Relaxed structures from a DFT study of La on Hf's site next to Nb on Hf's site in HfO2 (P21/c)

They can include metastable forms and reference structures, such as a clean host or a free molecule. Learned potentials proposed many of the starting structures, and made any amorphous part.

A periodic cell (Hf46LaNbO96, charge +1, net moment 1 μB), relaxed in HSE06:
144
Lattice="-4.2463 10.3485 -5.2284 4.2463 10.3485 5.2284 11.134 -5.1742 -5.2284" pbc="T T T"
Hf 7.798 7.589 -8.964
O 6.226 6.491 -8.043
O 6.56 3.775 -7.866
O 6.713 9.096 -7.732
O 8.696 7.08 -7.054
O 8.49 1.761 -7.03
O 3.414 6.876 -7.049
Hf 5.055 2.765 -6.762
Hf -0.008 7.978 -6.756
Hf 5.134 7.954 -6.749
La 7.464 5.267 -6.36
Hf 7.329 0.201 -6.31
Hf 2.22 5.382 -6.327
Hf 2.22 10.543 -6.31
Hf 7.318 10.562 -6.32
O 9.128 9.463 -6.079
O 9.077 -0.856 -6.037
O 3.922 4.291 -6.03
O -1.197 9.47 -6.009
O 3.943 9.456 -6.025
O 9.56 4.292 -5.913
O 10.916 -3.834 -5.374
O 5.756 1.277 -5.353
O 0.645 6.503 -5.355
O 10.891 6.64 -5.389
O 5.767 11.671 -5.353
O 10.929 1.356 -5.346
O 5.722 6.55 -5.265
O 0.645 11.671 -5.337
O 10.893 11.694 -5.342
O 6.148 3.726 -5.068
O 1.121 9.013 -5.12
O 6.284 9.033 -5.121
O 8.096 11.221 -4.464
O 8.087 0.879 -4.432
O 2.946 6.029 -4.431
O -2.178 11.227 -4.404
O 2.957 11.208 -4.425
O 8.16 6.066 -4.26
Hf 9.786 15.299 -4.157
Hf 9.786 -0.22 -4.139
Hf 4.674 4.954 -4.133
Hf -0.456 10.14 -4.144
Hf 4.682 10.121 -4.146
Hf 9.799 10.134 -4.117
Hf 9.821 4.992 -3.962
Hf 6.881 2.344 -3.681
Hf 12.044 2.331 -3.669
Hf 1.807 7.546 -3.729
Hf 6.888 7.539 -3.676
Hf 12.047 7.58 -3.698
Hf 1.784 12.707 -3.714
Hf 6.882 12.716 -3.716
Hf 11.982 12.716 -3.733
O 8.616 -1.694 -3.406
O 3.48 3.466 -3.392
O 8.612 3.463 -3.408
O 3.503 8.624 -3.422
O -1.702 8.682 -3.378
O 8.616 8.656 -3.403
O -1.568 13.827 -3.403
O 3.481 13.809 -3.423
O 8.527 13.843 -3.413
O 0.223 6.405 -2.763
O 5.323 1.247 -2.72
O 10.455 1.25 -2.721
O 5.32 6.418 -2.692
O 10.501 6.459 -2.684
O 0.183 11.634 -2.724
O 5.309 11.596 -2.736
O 10.449 11.556 -2.728
O 5.333 16.782 -2.727
O 5.809 -1.259 -2.503
O 0.688 3.918 -2.505
O 5.806 3.911 -2.476
O 10.932 3.912 -2.452
O 0.68 9.083 -2.522
O 5.798 9.087 -2.501
O 10.945 9.081 -2.497
O 5.789 14.262 -2.503
O 0.65 14.249 -2.45
O 2.518 1.708 -1.809
O 7.641 1.701 -1.797
O 12.79 1.68 -1.831
O 2.506 6.889 -1.818
O 7.623 6.92 -1.763
O 12.8 6.881 -1.824
O 7.621 12.026 -1.84
O 2.515 12.063 -1.831
O 2.516 17.252 -1.807
Hf -0.842 7.826 -1.649
Hf -0.88 2.8 -1.536
Hf 4.238 2.796 -1.524
Hf 9.341 2.801 -1.506
Hf 4.223 7.978 -1.522
Hf 9.348 7.987 -1.509
Hf 4.239 13.143 -1.541
Nb -0.876 13.23 -1.521
Hf 1.332 0.213 -1.096
Hf 1.368 5.368 -1.088
Hf 6.454 5.396 -1.078
Hf 11.599 5.406 -1.058
Hf 6.44 10.549 -1.085
Hf 1.312 10.604 -1.119
Hf 1.351 15.761 -1.072
O 3.061 4.294 -0.785
O 8.177 4.314 -0.806
O 13.294 4.282 -0.793
O 3.02 9.48 -0.813
O 8.165 9.471 -0.787
O 3.047 14.643 -0.811
O 4.88 6.515 -0.102
O 10.01 6.508 -0.102
O 4.876 11.673 -0.123
O 5.369 3.846 0.137
O 10.471 3.841 0.12
O 0.253 3.859 0.112
O 5.343 9.021 0.109
O 10.497 9.012 0.111
O 0.231 14.228 0.108
O 5.367 14.178 0.101
O 0.245 19.374 0.076
O 0.299 9.117 0.187
O 2.089 6.041 0.802
O 7.187 6.042 0.82
O 12.337 6.069 0.792
O 2.046 11.235 0.778
O 7.201 11.228 0.792
O 2.09 16.401 0.806
Hf 3.826 4.986 1.085
Hf 8.914 4.967 1.092
Hf 3.772 10.147 1.069
Hf 8.915 10.135 1.083
Hf 3.811 15.289 1.055
Hf 6.024 7.56 1.527
Hf 11.147 7.553 1.537
Hf 6.026 12.717 1.527
O 2.585 8.648 1.814
O 7.732 8.642 1.821
O 2.621 13.816 1.804
O 4.461 6.429 2.509
O 4.448 11.607 2.482
O 4.912 9.099 2.711
Hf 3.363 7.985 3.691

A periodic cell (Hf46LaNbO96), relaxed in HSE06:
144
Lattice="-4.2463 10.3485 -5.2284 4.2463 10.3485 5.2284 11.134 -5.1742 -5.2284" pbc="T T T"
Hf 7.789 7.591 -8.97
O 6.187 6.522 -8.075
O 6.548 3.773 -7.875
O 6.709 9.107 -7.736
O 8.682 7.093 -7.058
O 8.515 1.732 -7.038
O 3.402 6.883 -7.048
Hf 5.053 2.765 -6.765
Hf -0.008 7.983 -6.754
Hf 5.118 7.976 -6.751
La 7.378 5.308 -6.355
Hf 7.343 0.211 -6.319
Hf 2.211 5.385 -6.326
Hf 2.211 10.553 -6.308
Hf 7.328 10.578 -6.33
O 9.134 9.469 -6.086
O 9.069 -0.875 -6.024
O 3.914 4.301 -6.035
O -1.192 9.477 -6.011
O 3.933 9.466 -6.021
O 9.304 4.265 -5.94
O 10.914 -3.836 -5.383
O 5.759 1.276 -5.357
O 0.634 6.507 -5.353
O 10.888 6.599 -5.397
O 5.767 11.674 -5.356
O 10.911 1.328 -5.34
O 0.642 11.677 -5.334
O 10.903 11.686 -5.335
O 5.662 6.586 -5.239
O 6.11 3.724 -5.054
O 1.118 9.016 -5.114
O 6.286 9.043 -5.125
O 8.098 11.224 -4.461
O 8.085 0.882 -4.433
O 2.92 6.024 -4.42
O -2.184 11.227 -4.4
O 2.954 11.212 -4.422
O 8.158 6.084 -4.256
Hf 9.777 15.298 -4.171
Hf 9.793 -0.207 -4.139
Hf 9.83 4.941 -4.083
Hf 4.654 4.962 -4.122
Hf -0.463 10.138 -4.133
Hf 4.68 10.119 -4.145
Hf 9.805 10.137 -4.122
Hf 6.88 2.349 -3.684
Hf 12.053 2.374 -3.699
Hf 1.782 7.546 -3.713
Hf 6.892 7.538 -3.677
Hf 12.039 7.56 -3.699
Hf 1.777 12.704 -3.701
Hf 6.877 12.714 -3.721
Hf 12.013 12.718 -3.708
O 8.6 -1.678 -3.401
O 3.472 3.467 -3.389
O 8.605 3.457 -3.404
O 3.498 8.623 -3.42
O -1.669 8.666 -3.385
O 8.614 8.667 -3.404
O -1.569 13.823 -3.41
O 3.475 13.81 -3.417
O 8.515 13.848 -3.417
O 5.319 1.25 -2.722
O 10.46 1.261 -2.724
O 0.22 6.42 -2.743
O 5.32 6.415 -2.681
O 10.495 6.44 -2.718
O 0.176 11.635 -2.718
O 5.308 11.597 -2.738
O 10.448 11.557 -2.725
O 5.33 16.782 -2.733
O 5.808 -1.255 -2.5
O 0.683 3.917 -2.502
O 5.799 3.913 -2.468
O 10.932 3.91 -2.483
O 0.683 9.099 -2.515
O 5.798 9.091 -2.502
O 10.95 9.08 -2.503
O 0.645 14.247 -2.45
O 5.784 14.262 -2.505
O 2.516 1.711 -1.807
O 7.638 1.701 -1.798
O 12.795 1.698 -1.818
O 2.511 6.898 -1.809
O 7.615 6.929 -1.755
O 12.793 6.879 -1.824
O 7.618 12.029 -1.841
O 2.511 12.059 -1.821
O 2.519 17.249 -1.803
Hf -0.887 2.802 -1.537
Hf 4.233 2.803 -1.517
Hf 9.346 2.805 -1.524
Hf -0.845 7.941 -1.533
Hf 4.231 7.977 -1.524
Hf 9.354 7.979 -1.524
Hf 4.229 13.142 -1.535
Nb -0.881 13.214 -1.528
Hf 1.333 0.212 -1.094
Hf 1.348 5.387 -1.093
Hf 6.456 5.395 -1.075
Hf 11.583 5.401 -1.087
Hf 6.445 10.548 -1.085
Hf 1.323 10.562 -1.085
Hf 1.351 15.755 -1.07
O 3.055 4.302 -0.791
O 8.171 4.307 -0.801
O 13.295 4.289 -0.805
O 3.066 9.499 -0.818
O 8.171 9.473 -0.793
O 3.048 14.644 -0.804
O 4.883 6.517 -0.097
O 10.004 6.501 -0.117
O 4.889 11.677 -0.122
O 5.364 3.848 0.142
O 10.472 3.841 0.107
O 0.252 3.855 0.109
O 5.366 9.019 0.113
O 10.493 9.004 0.108
O 0.225 14.201 0.101
O 5.362 14.183 0.107
O 0.248 19.374 0.079
O 0.383 9.029 0.16
O 2.088 6.046 0.796
O 7.19 6.039 0.824
O 12.325 6.069 0.778
O 2.066 11.232 0.793
O 7.207 11.23 0.792
O 2.086 16.39 0.803
Hf 3.815 4.99 1.082
Hf 8.914 4.962 1.089
Hf 3.79 10.141 1.076
Hf 8.921 10.133 1.078
Hf 3.809 15.304 1.077
Hf 6.027 7.557 1.531
Hf 11.149 7.552 1.529
Hf 6.023 12.719 1.526
O 2.64 8.63 1.819
O 7.738 8.639 1.819
O 2.615 13.818 1.809
O 4.467 6.425 2.513
O 4.452 11.606 2.481
O 4.939 9.099 2.718
Hf 3.369 7.98 3.698

A periodic cell (Hf46LaNbO96, charge -1, net moment 1 μB), relaxed in HSE06:
144
Lattice="-4.2463 10.3485 -5.2284 4.2463 10.3485 5.2284 11.134 -5.1742 -5.2284" pbc="T T T"
Hf 7.788 7.544 -8.923
O 6.223 6.417 -7.948
O 6.686 3.916 -7.753
O 6.686 9.077 -7.726
O 8.535 1.679 -7.062
O 3.365 6.89 -7.046
O 8.518 6.887 -7.036
Hf 5.122 2.814 -6.753
Hf -0.015 7.971 -6.762
Hf 5.092 7.977 -6.757
Hf 7.347 0.219 -6.315
Hf 2.207 5.385 -6.307
Nb 7.295 5.414 -6.345
Hf 2.187 10.543 -6.311
Hf 7.347 10.558 -6.319
O 8.962 4.279 -6.226
O -1.178 9.494 -6.056
O 9.06 -0.891 -6.026
O 3.903 4.285 -6.023
O 3.918 9.468 -6.021
O 9.064 9.472 -6.027
O 5.755 1.314 -5.351
O 5.59 6.531 -5.362
O 10.913 -3.843 -5.325
O 10.865 1.311 -5.333
O 0.631 6.507 -5.341
O 0.637 11.683 -5.344
O 5.767 11.663 -5.33
O 10.897 11.692 -5.338
O 6.224 3.822 -5.131
O 1.118 9.004 -5.129
O 6.24 9.03 -5.117
O 7.751 6.006 -4.524
O 8.045 0.815 -4.41
O 2.924 6.024 -4.408
O -2.167 11.212 -4.42
O 2.935 11.2 -4.408
O 8.08 11.22 -4.424
Hf 4.683 4.97 -4.162
Hf 9.794 -0.222 -4.14
La 9.749 5.046 -4.102
Hf -0.448 10.131 -4.148
Hf 4.658 10.142 -4.141
Hf 9.804 10.137 -4.133
Hf 9.817 15.294 -4.134
Hf 6.873 2.34 -3.686
Hf 12.016 2.379 -3.7
Hf 1.772 7.549 -3.701
Hf 6.834 7.587 -3.702
Hf 12.089 7.583 -3.687
Hf 1.771 12.719 -3.706
Hf 6.9 12.721 -3.691
Hf 12.035 12.719 -3.703
O -1.596 8.585 -3.48
O 8.614 -1.733 -3.423
O 8.592 3.259 -3.369
O 3.499 3.456 -3.416
O 3.5 8.621 -3.418
O 8.636 8.581 -3.448
O -1.631 13.81 -3.429
O 3.488 13.809 -3.422
O 8.607 13.82 -3.404
O 5.294 1.235 -2.722
O 10.463 1.226 -2.713
O 0.207 6.434 -2.724
O 5.315 6.439 -2.709
O 0.204 11.609 -2.749
O 5.323 11.607 -2.725
O 10.444 11.624 -2.732
O 5.309 16.771 -2.72
O 10.597 6.572 -2.578
O 5.802 -1.266 -2.514
O 0.702 3.93 -2.495
O 5.807 3.92 -2.505
O 0.689 9.111 -2.543
O 5.794 9.103 -2.493
O 10.932 9.138 -2.502
O 0.683 14.27 -2.503
O 5.796 14.265 -2.485
O 11.003 3.842 -2.381
O 7.681 6.845 -1.865
O 2.512 1.731 -1.799
O 7.596 1.683 -1.756
O 12.799 1.681 -1.821
O 12.879 6.846 -1.812
O 2.506 6.906 -1.801
O 2.529 12.065 -1.827
O 7.64 12.063 -1.806
O 2.514 17.24 -1.815
Hf -0.86 2.804 -1.51
Hf 4.231 2.81 -1.53
Hf 9.346 2.764 -1.509
Hf -0.897 7.996 -1.547
Hf 4.224 7.977 -1.518
Hf 9.378 7.975 -1.521
Hf -0.88 13.171 -1.54
Hf 4.231 13.153 -1.526
Hf 1.341 0.213 -1.085
Hf 1.325 5.404 -1.078
Hf 6.466 5.388 -1.096
Hf 11.619 5.392 -1.058
Hf 1.349 10.563 -1.101
Hf 6.455 10.574 -1.08
Hf 1.333 15.739 -1.079
O 3.054 4.316 -0.806
O 8.188 4.303 -0.815
O 13.326 4.283 -0.777
O 3.087 9.505 -0.812
O 8.163 9.473 -0.813
O 3.05 14.649 -0.8
O -0.1 11.808 -0.17
O 4.888 6.507 -0.112
O 10.008 6.495 -0.08
O 4.89 11.688 -0.109
O 0.336 8.945 0.012
O 0.25 3.843 0.123
O 5.366 3.846 0.109
O 5.372 9.014 0.12
O 10.481 9.001 0.106
O 0.253 14.25 0.131
O 5.357 14.192 0.121
O 0.26 19.368 0.111
O 10.482 3.84 0.157
O 12.344 6.048 0.812
O 2.076 6.055 0.8
O 7.202 6.053 0.784
O 2.091 11.215 0.812
O 7.196 11.217 0.807
O 2.082 16.392 0.792
Hf 3.792 4.967 1.078
Hf 8.923 4.958 1.09
Hf 3.799 10.137 1.095
Hf 8.915 10.127 1.075
Hf 3.808 15.326 1.087
Hf 6.019 7.544 1.526
Hf 11.135 7.538 1.53
Hf 6.028 12.731 1.533
O 2.618 8.632 1.811
O 7.738 8.626 1.803
O 2.644 13.83 1.828
O 4.453 6.427 2.498
O 4.471 11.604 2.504
O 4.931 9.091 2.729
Hf 3.356 7.97 3.697

A periodic cell (Hf46LaNbO96, charge +1, net moment 1 μB), relaxed in DD-r2SCAN (22% exact exchange):
144
Lattice="-4.2408 10.328 -5.2028 4.2408 10.328 5.2028 11.0645 -5.164 -5.2028" pbc="T T T"
Hf 7.733 7.579 -8.919
O 6.162 6.481 -7.998
O 6.506 3.772 -7.835
O 6.664 9.084 -7.7
O 8.412 1.797 -6.962
O 3.36 6.888 -6.993
O 8.609 7.1 -6.992
Hf 5.013 2.757 -6.728
Hf 5.092 7.937 -6.716
Hf -0.025 7.961 -6.722
Hf 7.276 0.202 -6.278
La 7.415 5.252 -6.334
Hf 2.19 5.37 -6.296
Hf 2.191 10.523 -6.278
Hf 7.266 10.54 -6.288
O 9.084 9.475 -6.067
O 9.034 -0.827 -6.03
O 3.902 4.308 -6.02
O -1.193 9.475 -5.995
O 3.922 9.464 -6.015
O 9.528 4.33 -5.916
O 10.841 -3.824 -5.341
O 5.708 1.279 -5.32
O 10.853 1.349 -5.312
O 0.62 6.494 -5.322
O 10.814 6.626 -5.344
O 0.619 11.652 -5.301
O 5.718 11.652 -5.321
O 10.82 11.673 -5.309
O 5.674 6.541 -5.235
O 1.108 8.995 -5.101
O 6.245 9.013 -5.1
O 6.105 3.716 -5.047
O 8.019 0.854 -4.388
O 2.903 5.996 -4.388
O -2.197 11.181 -4.353
O 2.912 11.164 -4.381
O 8.03 11.181 -4.422
O 8.092 6.029 -4.212
Hf 9.73 -0.214 -4.119
Hf 4.641 4.949 -4.113
Hf -0.462 10.124 -4.12
Hf 4.648 10.106 -4.125
Hf 9.742 10.121 -4.097
Hf 9.727 15.274 -4.137
Hf 9.771 4.991 -3.945
Hf 6.838 2.346 -3.663
Hf 11.973 2.331 -3.65
Hf 1.787 7.537 -3.711
Hf 6.843 7.53 -3.658
Hf 11.977 7.57 -3.676
Hf 1.763 12.689 -3.694
Hf 6.833 12.696 -3.697
Hf 11.916 12.696 -3.712
O 8.579 -1.711 -3.41
O 3.469 3.438 -3.393
O 8.583 3.434 -3.42
O -1.684 8.644 -3.375
O 3.493 8.586 -3.424
O 8.58 8.619 -3.405
O -1.552 13.775 -3.407
O 3.472 13.759 -3.428
O 8.488 13.795 -3.417
O 5.284 1.245 -2.7
O 10.39 1.248 -2.701
O 0.209 6.393 -2.742
O 5.281 6.406 -2.673
O 10.435 6.447 -2.662
O 10.387 11.536 -2.707
O 0.162 11.613 -2.698
O 5.267 11.572 -2.716
O 5.292 16.748 -2.707
O 5.78 -1.251 -2.495
O 0.685 3.915 -2.498
O 5.779 3.908 -2.469
O 0.681 9.069 -2.517
O 5.769 9.074 -2.494
O 10.892 9.07 -2.49
O 5.759 14.238 -2.496
O 10.884 3.909 -2.449
O 0.65 14.228 -2.446
O 2.485 1.73 -1.776
O 7.583 1.726 -1.766
O 12.707 1.702 -1.802
O 2.473 6.9 -1.788
O 12.717 6.893 -1.792
O 7.56 12.028 -1.809
O 2.479 12.064 -1.799
O 2.482 17.244 -1.776
O 7.564 6.935 -1.732
Hf -0.835 7.813 -1.628
Hf -0.877 2.794 -1.527
Hf 4.216 2.789 -1.515
Hf 9.295 2.794 -1.501
Hf 4.201 7.961 -1.514
Hf 9.3 7.972 -1.5
Hf 4.215 13.115 -1.532
Nb -0.871 13.2 -1.51
Hf 1.321 0.211 -1.089
Hf 1.358 5.355 -1.083
Hf 6.42 5.384 -1.075
Hf 11.538 5.394 -1.05
Hf 6.404 10.527 -1.078
Hf 1.301 10.578 -1.109
Hf 1.341 15.73 -1.067
O 3.062 4.311 -0.801
O 8.155 4.334 -0.827
O 13.244 4.299 -0.809
O 3.018 9.486 -0.827
O 8.139 9.479 -0.802
O 3.047 14.64 -0.826
O 4.85 6.507 -0.096
O 9.954 6.501 -0.095
O 4.846 11.655 -0.115
O 0.259 3.847 0.105
O 5.352 3.838 0.13
O 10.427 3.834 0.112
O 5.324 9.003 0.105
O 10.453 8.996 0.105
O 5.349 14.149 0.096
O 0.239 14.197 0.101
O 0.253 19.332 0.073
O 0.297 9.08 0.167
O 2.066 6.006 0.819
O 7.139 6.008 0.837
O 12.262 6.037 0.808
O 2.021 11.189 0.798
O 7.152 11.185 0.811
O 2.068 16.346 0.826
Hf 3.812 4.98 1.081
Hf 8.876 4.963 1.086
Hf 3.759 10.132 1.067
Hf 8.878 10.121 1.08
Hf 3.799 15.264 1.052
Hf 5.998 7.55 1.519
Hf 11.096 7.545 1.53
Hf 6 12.697 1.52
O 2.595 8.609 1.785
O 7.717 8.604 1.792
O 2.632 13.766 1.775
O 4.441 6.417 2.503
O 4.428 11.584 2.477
O 4.904 9.086 2.694
Hf 3.36 7.967 3.675

A periodic cell (Hf46LaNbO96), relaxed in DD-r2SCAN (22% exact exchange):
144
Lattice="-4.2408 10.328 -5.2028 4.2408 10.328 5.2028 11.0645 -5.164 -5.2028" pbc="T T T"
Hf 7.723 7.58 -8.924
O 6.124 6.509 -8.028
O 6.494 3.766 -7.844
O 6.659 9.093 -7.704
O 8.432 1.768 -6.971
O 3.347 6.892 -6.992
O 8.595 7.114 -6.994
Hf 5.009 2.756 -6.73
Hf -0.026 7.964 -6.719
Hf 5.075 7.956 -6.717
Hf 7.287 0.21 -6.286
La 7.33 5.288 -6.328
Hf 2.18 5.372 -6.294
Hf 2.181 10.53 -6.275
Hf 7.274 10.553 -6.296
O 9.089 9.48 -6.074
O 9.024 -0.846 -6.017
O 3.895 4.316 -6.025
O 9.296 4.32 -5.953
O -1.187 9.483 -5.999
O 3.91 9.47 -6.01
O 10.817 6.59 -5.354
O 10.839 -3.827 -5.348
O 5.708 1.275 -5.324
O 10.835 1.326 -5.306
O 0.609 6.497 -5.32
O 0.615 11.656 -5.298
O 5.716 11.654 -5.324
O 10.828 11.666 -5.302
O 5.613 6.576 -5.209
O 1.105 8.996 -5.094
O 6.246 9.022 -5.104
O 6.068 3.711 -5.032
O 8.015 0.855 -4.389
O 2.878 5.99 -4.378
O 2.91 11.167 -4.379
O 8.029 11.181 -4.417
O -2.206 11.177 -4.347
O 8.088 6.042 -4.206
Hf 9.735 -0.203 -4.118
Hf 9.778 4.938 -4.064
Hf 4.621 4.955 -4.101
Hf -0.47 10.121 -4.109
Hf 4.645 10.103 -4.123
Hf 9.746 10.121 -4.102
Hf 9.717 15.272 -4.15
Hf 6.833 2.347 -3.666
Hf 11.983 2.369 -3.677
Hf 1.762 7.535 -3.694
Hf 6.845 7.526 -3.658
Hf 11.969 7.55 -3.678
Hf 1.755 12.683 -3.681
Hf 6.827 12.692 -3.702
Hf 11.943 12.696 -3.69
O 8.562 -1.696 -3.404
O 3.461 3.437 -3.39
O 8.575 3.424 -3.42
O -1.65 8.619 -3.391
O 3.486 8.584 -3.421
O 8.577 8.626 -3.407
O -1.553 13.767 -3.416
O 3.465 13.759 -3.421
O 8.475 13.799 -3.42
O 5.277 1.246 -2.7
O 10.394 1.256 -2.703
O 0.204 6.407 -2.722
O 5.279 6.401 -2.663
O 10.429 6.426 -2.698
O 10.382 11.534 -2.704
O 0.156 11.611 -2.692
O 5.265 11.571 -2.717
O 5.288 16.747 -2.712
O 5.778 -1.249 -2.492
O 0.68 3.914 -2.494
O 5.771 3.908 -2.461
O 10.88 3.906 -2.475
O 0.683 9.084 -2.508
O 5.768 9.075 -2.494
O 10.895 9.067 -2.496
O 5.754 14.237 -2.497
O 0.645 14.224 -2.445
O 2.481 1.732 -1.772
O 7.58 1.723 -1.768
O 12.711 1.719 -1.785
O 2.477 6.907 -1.778
O 12.709 6.89 -1.793
O 7.556 12.03 -1.81
O 2.475 12.058 -1.789
O 2.484 17.24 -1.771
O 7.555 6.941 -1.724
Hf -0.885 2.794 -1.528
Hf 4.21 2.794 -1.507
Hf 9.298 2.796 -1.518
Hf -0.842 7.924 -1.521
Hf 4.207 7.958 -1.514
Hf 9.305 7.961 -1.515
Hf 4.205 13.112 -1.525
Nb -0.876 13.182 -1.517
Hf 1.321 0.209 -1.086
Hf 1.337 5.373 -1.087
Hf 6.42 5.381 -1.071
Hf 11.521 5.387 -1.079
Hf 1.311 10.536 -1.077
Hf 6.408 10.524 -1.079
Hf 1.34 15.721 -1.064
O 3.055 4.318 -0.807
O 8.147 4.324 -0.821
O 13.244 4.305 -0.821
O 3.064 9.502 -0.831
O 8.144 9.478 -0.807
O 3.048 14.639 -0.82
O 4.853 6.507 -0.09
O 9.947 6.491 -0.11
O 4.857 11.657 -0.113
O 0.257 3.844 0.104
O 5.346 3.837 0.136
O 10.427 3.832 0.101
O 5.345 8.998 0.109
O 10.449 8.985 0.102
O 0.232 14.171 0.096
O 5.344 14.153 0.103
O 0.255 19.332 0.075
O 0.393 8.999 0.156
O 2.064 6.008 0.815
O 7.141 6.003 0.842
O 12.251 6.035 0.795
O 2.042 11.186 0.813
O 7.157 11.184 0.812
O 2.06 16.33 0.825
Hf 3.801 4.982 1.079
Hf 8.875 4.956 1.084
Hf 3.776 10.124 1.074
Hf 8.882 10.116 1.075
Hf 3.797 15.277 1.074
Hf 6 7.545 1.524
Hf 11.096 7.542 1.523
Hf 5.996 12.697 1.521
O 2.651 8.588 1.792
O 7.721 8.598 1.791
O 2.626 13.766 1.78
O 4.446 6.41 2.508
O 4.431 11.581 2.478
O 4.931 9.085 2.702
Hf 3.366 7.961 3.682

A periodic cell (Hf46LaNbO96, charge -1, net moment 1 μB), relaxed in DD-r2SCAN (22% exact exchange):
144
Lattice="-4.2408 10.328 -5.2028 4.2408 10.328 5.2028 11.0645 -5.164 -5.2028" pbc="T T T"
Hf 7.723 7.533 -8.878
O 6.162 6.404 -7.906
O 6.634 3.91 -7.72
O 6.637 9.062 -7.694
O 8.458 1.699 -7.005
O 3.31 6.902 -6.993
O 8.442 6.898 -6.978
Hf 5.076 2.801 -6.721
Hf -0.033 7.953 -6.728
Hf 5.047 7.961 -6.727
Hf 7.291 0.214 -6.284
Hf 2.177 5.372 -6.278
Nb 7.235 5.398 -6.313
Hf 2.156 10.521 -6.281
Hf 7.292 10.533 -6.289
O 8.92 4.295 -6.218
O 9.015 -0.866 -6.017
O 3.882 4.3 -6.015
O -1.174 9.497 -6.045
O 3.898 9.477 -6.014
O 9.019 9.477 -6.018
O 10.84 -3.833 -5.293
O 5.704 1.311 -5.321
O 10.791 1.311 -5.302
O 0.607 6.498 -5.31
O 5.534 6.529 -5.33
O 5.717 11.644 -5.299
O 0.611 11.662 -5.313
O 10.822 11.67 -5.306
O 6.18 3.805 -5.113
O 1.105 8.984 -5.109
O 6.201 9.011 -5.098
O 7.661 5.953 -4.473
O 7.973 0.784 -4.366
O 2.882 5.989 -4.368
O -2.184 11.167 -4.377
O 2.891 11.154 -4.366
O 8.012 11.172 -4.381
Hf 9.736 -0.217 -4.12
Hf 4.65 4.964 -4.141
La 9.681 5.044 -4.075
Hf -0.457 10.114 -4.126
Hf 4.624 10.126 -4.121
Hf 9.746 10.119 -4.114
Hf 9.759 15.266 -4.115
Hf 6.827 2.338 -3.67
Hf 11.945 2.379 -3.682
Hf 1.752 7.537 -3.684
Hf 6.786 7.574 -3.687
Hf 12.018 7.572 -3.67
Hf 1.75 12.696 -3.69
Hf 6.854 12.698 -3.674
Hf 11.966 12.697 -3.685
O -1.582 8.545 -3.482
O 8.603 8.531 -3.459
O 8.578 -1.753 -3.43
O 8.565 3.214 -3.381
O 3.488 3.427 -3.419
O 3.488 8.581 -3.422
O -1.616 13.761 -3.432
O 3.478 13.758 -3.429
O 8.57 13.768 -3.409
O 5.255 1.231 -2.705
O 10.399 1.219 -2.693
O 0.193 6.419 -2.705
O 5.273 6.424 -2.69
O 0.189 11.584 -2.73
O 5.282 11.58 -2.707
O 10.38 11.597 -2.713
O 5.268 16.735 -2.702
O 10.538 6.559 -2.557
O 5.773 -1.26 -2.507
O 0.701 3.925 -2.489
O 5.779 3.915 -2.5
O 0.686 9.095 -2.534
O 5.765 9.086 -2.487
O 10.879 9.12 -2.496
O 0.681 14.245 -2.498
O 5.768 14.239 -2.48
O 10.951 3.835 -2.374
O 2.48 1.749 -1.771
O 12.718 1.699 -1.792
O 2.473 6.914 -1.774
O 7.623 6.854 -1.838
O 12.8 6.855 -1.782
O 2.497 12.063 -1.8
O 7.58 12.06 -1.778
O 2.482 17.229 -1.787
O 7.532 1.712 -1.723
Hf -0.855 2.796 -1.502
Hf 4.208 2.801 -1.522
Hf 9.297 2.754 -1.503
Hf -0.893 7.976 -1.538
Hf 4.2 7.958 -1.51
Hf 9.328 7.956 -1.514
Hf -0.877 13.142 -1.532
Hf 4.208 13.124 -1.52
Hf 1.331 0.21 -1.08
Hf 1.315 5.39 -1.073
Hf 6.428 5.375 -1.092
Hf 11.559 5.378 -1.052
Hf 1.338 10.539 -1.095
Hf 6.417 10.549 -1.076
Hf 1.323 15.705 -1.075
O 3.053 4.33 -0.821
O 8.165 4.322 -0.841
O 13.276 4.297 -0.793
O 3.085 9.508 -0.828
O 8.135 9.477 -0.832
O 3.05 14.643 -0.818
O -0.102 11.79 -0.165
O 4.858 6.497 -0.106
O 9.952 6.485 -0.075
O 4.859 11.668 -0.104
O 0.341 8.926 0.01
O 0.257 3.834 0.117
O 5.348 3.837 0.102
O 10.438 3.831 0.149
O 5.353 8.994 0.113
O 10.436 8.98 0.099
O 0.26 14.22 0.125
O 5.339 14.162 0.114
O 0.267 19.326 0.105
O 2.054 6.023 0.814
O 7.154 6.019 0.797
O 12.27 6.013 0.829
O 2.068 11.171 0.827
O 7.149 11.173 0.821
O 2.06 16.338 0.808
Hf 3.779 4.961 1.073
Hf 8.884 4.951 1.082
Hf 3.785 10.12 1.09
Hf 8.876 10.11 1.07
Hf 3.796 15.299 1.082
Hf 5.993 7.533 1.518
Hf 11.083 7.527 1.521
Hf 6.002 12.709 1.524
O 2.626 8.593 1.784
O 7.721 8.587 1.774
O 2.656 13.779 1.798
O 4.433 6.412 2.492
O 4.451 11.579 2.496
O 4.922 9.076 2.71
Hf 3.354 7.951 3.679
